Calculated properties

ZrIrCu (space group Cmcm), (100) face, film thickness 4.2 Å; MACE-MPA-0 (machine-learned potential); surface energy: 1.80 J/m2
RuIr<sub>3</sub> (space group R-3m), (11-20) face, film thickness 5.4 Å; DFT-LDA; work function: 4.82 eV
MoNiP (space group Pnma), (110) face, film thickness 9.2 Å; hybrid DFT (HSE06); density of states within about 0.2 eV of the Fermi level: 0.422 states/eV per atom
Sc<sub>4</sub>ZrZn (space group P4/mmm), (110) face, film thickness 6.8 Å; HISS; calculated band gap: 0.00 eV
TiTaV<sub>2</sub>O<sub>6</sub> (space group R3); r2SCAN+D3(BJ)-ATM; density of states within about 0.4 eV of the Fermi level: 0.346 states/eV per atom; spin polarisation near the Fermi level: -20.26 %; largest spin moment on one atom: 2.137 μB
BaMgAsH (space group P3m1); r2SCAN+D3(BJ) (remark: doubtful: it includes the strain energy of another functional's geometry); energy of formation: -1.02 eV/atom
Ca<sub>2</sub>Y<sub>3</sub>S<sub>6</sub> (space group C2/m), chlorine replacing sulfur (ClS) (site 2 of 2), on 1 of 18 sublattice sites; r2SCAN+SOC; density of states within about 0.4 eV of the Fermi level: 0.293 states/eV per atom
rutile vanadium dioxide (space group P4<sub>2</sub>/mnm), (110) face, film thickness 6.4 Å; DFT (PBEsol); net moment: 0.33 μB/atom
ScSn<sub>2</sub>Ge (space group Cmcm); DFT (r2SCAN); volume: 23.4 Å³/atom
La2FeCoCGe2 (space group Cm), (010) surface, 4.0 Å film; DFT (PBEsol); density of states within about 0.2 eV of the Fermi level: 0.818 states/eV per atom; spin polarisation near the Fermi level: 1.67 %; largest spin moment on one atom: 0.665 μB
IrRhNi2 (space group I-4m2), (100) surface, 7.2 Å film; hybrid DFT (HSE06); density of states within about 0.2 eV of the Fermi level: 0.851 states/eV per atom
YScMn<sub>2</sub>CSi<sub>2</sub> (space group Cm), (010) face, film thickness 3.7 Å; r2SCAN+rVV10; density of states within about 0.2 eV of the Fermi level: 0.467 states/eV per atom; spin polarisation near the Fermi level: -30.57 %; largest spin moment on one atom: 3.037 μB
Nb<sub>3</sub>Ru<sub>4</sub>Cu (space group I4/mmm), neutral copper-on-niobium antisite (CuNb) (14-fold site), relative to the pure elements, supercell of 32 atoms; DFT (PBEsol); defect formation energy: 1.12 eV
ZrTi2VN4 (space group F222); DFT (r2SCAN); lattice constant a: 6.119 Å; lattice constant b: 6.158 Å; lattice constant c: 8.645 Å
Hf2IrAl3 (space group P63/mmc); DFT-LDA; density of states within about 0.4 eV of the Fermi level: 0.832 states/eV per atom
Ga<sub>2</sub>BN<sub>2</sub>P (space group Imm2), (100) face, film thickness 4.8 Å; HISS; ionization energy: 6.13 eV
Zr<sub>2</sub>CSi (space group Pmn2<sub>1</sub>); TM (remark: doubtful: it includes the strain energy of another functional's geometry); energy of formation: -0.60 eV/atom
BaZn<sub>2</sub>Sb<sub>2</sub>, (100) surface slab, approximately 13 Å thick, indexed in the unit cell of the ordered structure; hybrid DFT (HSE06); work function: 3.69 eV
Fe3Ga2Ge4 (space group Cmcm); hybrid DFT (HSE06); density of states within about 0.4 eV of the Fermi level: 0.255 states/eV per atom; spin polarisation near the Fermi level: 22.74 %; largest spin moment on one atom: 2.502 μB
Ba<sub>2</sub>CN<sub>2</sub>I<sub>2</sub> (space group C2/m), (010) face, film thickness 11.9 Å; r2SCAN+SOC (remark: doubtful: the cells may differ in a second way, such as a distortion that only some of them made, so their differences needn't come from the stated change); ionization energy: 5.10 eV
PdAu<sub>8</sub> (space group I4/mmm); SOGGA; density of states within about 0.2 eV of the Fermi level: 0.298 states/eV per atom
CsRbNa<sub>2</sub>S<sub>2</sub> (space group P4mm), cadmium replacing sodium (CdNa), on 1 of 8 sublattice sites; DFT (r2SCAN); lattice constant a: 4.754 Å; lattice constant c: 7.826 Å; mean distance from the doped site to its 4 nearest neighbours: 2.857 Å; change in volume per atom: 1.189 %
fluorite protactinium dioxide, (110) face, film thickness 9.5 Å; r2SCAN+D4; surface energy: 1.71 J/m2
Gd<sub>2</sub>ZrO<sub>5</sub> (space group Cmcm), (001) face, film thickness 5.4 Å; hybrid DFT (HSE06); calculated band gap: 3.52 eV
ordered K<sub>0.4</sub>Li<sub>0.6</sub>Br (space group C2/m), neutral bromine monovacancy (VBr) (site 2 of 3), relative to the pure elements, supercell of 30 atoms; vdW-DF (remark: doubtful: it includes the strain energy of another functional's geometry); defect formation energy: 4.69 eV
Y4AgAl3 (space group P4/mmm), (110) surface, 7.5 Å film; PET-MAD-S 1.6 (machine-learned potential); surface energy: 1.17 J/m2
VRh<sub>8</sub>, (100) surface slab, ~8 Å slab cut parallel to the {110} planes of the cubic parent structure; PBEsol+DMFT; calculated band gap: 0.00 eV
KYTe2 (space group R-3m), I substituting for Te, 1 in 14; DFT-LDA (remark: doubtful: it includes the strain energy of another functional's geometry); substitution energy: -0.11 eV
ordered WS<sub>1.5</sub>Se<sub>0.5</sub> (space group Pc); GFN1-xTB (tight binding) (remark: doubtful: it relaxed to a cell whose proportions differ from the given one's by over 8%); calculated widest gap near the Fermi level: 1.661 eV; calculated gap between filled and empty levels: 1.661 eV
Np2Se5 (space group P42/nmc); DFT-LDA; density of states within about 0.4 eV of the Fermi level: 1.871 states/eV per atom; spin polarisation near the Fermi level: 92.29 %; largest spin moment on one atom: 3.225 μB
YTaO<sub>4</sub> (yttrium tantalate) (space group Pmn2<sub>1</sub>), (100) face, film thickness 8.9 Å; r2SCAN+rVV10; surface energy: 1.36 J/m2
HfZr<sub>4</sub>TiN<sub>6</sub> (space group Pm); AM05; density of states within about 0.4 eV of the Fermi level: 0.343 states/eV per atom